First-principles data

formula	symmetry	system	theory	remark	result
ferroelectric lithium metaniobate	-	hydrogen substituting for oxygen	r2SCAN with HSE06 band edges + a polaron self-interaction correction	such peaks were too low in GaN; this method missed its lab check on levels	emission peak if radiative (hole capture at charge 0) 3.31 eV
anatase titanium(IV) oxide	I41/amd, No. 141	tin substituting for titanium	r2SCAN with HSE06 band edges + a polaron self-interaction correction	a charge may not be stable; such peaks were too low in GaN	emission peak if radiative (electron capture at charge +1) 2.13 eV
2H-tungsten(IV) selenide	P63/mmc, No. 194	boron in an interstitial position	r2SCAN+rVV10 with HSE06 band edges	a lower state may be missing; a charge may not be stable; such peaks were too low in GaN	emission peak if radiative (hole capture at charge -1) 0.58 eV
corundum-type gallium sesquioxide	-	palladium substituting for gallium	r2SCAN with HSE06 band edges	such peaks were too low in GaN	emission peak if radiative (hole capture at charge 0) 1.90 eV